{"formula": "hexagonal InMnO3 (indium manganese oxide)", "sg": "P63/mmc, #194", "case": "constrained to the InCoO3 lattice", "xc": "PBEsol", "net magnetic moment [μB/atom]": 0.7}
{"formula": "layered perovskite SRO214", "sg": "I4/mmm, #139", "case": "+1.6% equibiaxial strain in (001)", "xc": "PBE", "net magnetic moment [μB/atom]": 0.2}
{"formula": "rhombohedral Li2SbNbO6", "sg": "R-3, #148", "case": "-1% [11-20] uniaxial strain", "xc": "PBE", "remark": "doubtful: it includes the strain energy of another functional's geometry", "energy relative to the unstrained cell [meV/atom]": 3.018}
{"formula": "La3ScGe3", "sg": "P-6m2", "case": "at 4.5 GPa", "xc": "LAK", "remark": "doubtful", "density of states within about 0.2 eV of the Fermi level [states/eV per atom]": 0.260}
{"formula": "rhombohedral HfVCSi", "sg": "R3m, #160", "xc": "PBEsol", "net magnetic moment [μB/atom]": 0.1}
{"formula": "tetragonal ordered Sn0.5Si0.5O2", "sg": "I41/amd, #141", "xc": "WC", "hole mass (harmonic mean over directions) [m_e]": 2.327}
{"formula": "alpha-dirhodium trioxide", "case": "+2% equibiaxial strain in (0001)", "xc": "PBE", "mean electron effective mass [m_e]": 2.11}
{"formula": "orthorhombic TaGeSi", "sg": "Fdd2, #43", "case": "under uniaxial strain of +1.5% in the [100] direction, other dimensions fixed", "xc": "PBEsol", "density of states within about 0.2 eV of the Fermi level [states/eV per atom]": 0.357, "energy relative to the unstrained cell [meV/atom]": 3.686, "uniaxial stress, positive in tension [GPa]": 5.114}
{"formula": "24R-SiC", "sg": "R3m", "case": "-1.5% biaxial strain in the (0001) plane", "xc": "PET-OMAD-S (machine-learned potential)", "energy relative to the unstrained cell [meV/atom]": 8.522, "mean in-plane stress, positive in tension [GPa]": -9.009}
{"formula": "cubic potassium hydride (KH)", "sg": "Fm-3m, #225", "xc": "PBE", "remark": "without LO-TO splitting", "highest zone-center phonon frequency [cm-1]": 436}
{"formula": "AgCuIn4", "sg": "I422", "xc": "PBE", "lowest optical phonon at the zone centre (negative if imaginary) [cm⁻¹]": 60.75}
{"formula": "orthorhombic MgCu3O4 (magnesium copper oxide)", "sg": "Amm2, #38", "case": "constrained to the MgSn3O4 lattice", "xc": "rev-vdW-DF2", "density of states within about 0.2 eV of the Fermi level [states/eV per atom]": 0.311}
{"formula": "orthorhombic silicon(IV) oxide (SiO2)", "sg": "Pna21, #33", "case": "+3% biaxial strain in (001), no Poisson relaxation", "xc": "PBE", "mean distance to the nearest neighbour [Å]": 1.626, "shortest distance from Si to its first shell of neighbours [Å]": 1.625, "longest distance from Si to its first shell of neighbours [Å]": 1.628}
{"formula": "Hf5Co4Ni", "sg": "P4/mmm", "case": "+2% biaxial strain in the (001) plane", "xc": "PBEsol", "strain normal to the (001) plane [%]": -1.889}
{"formula": "rhombohedral ordered MnPS1.5Se1.5", "sg": "R3, #146", "xc": "r²SCAN+rVV10", "calculated smallest direct gap [eV]": 1.742}
{"formula": "CsBr", "sg": "Fm-3m", "case": "on the lattice of RbBr", "expt.": "unstrained CsBr (CsCl type, Pm-3m): band gap 7.3 eV (mostly low-temperature values)", "xc": "GW (G₀W₀@PBE)", "calculated band gap [eV]": 6.9}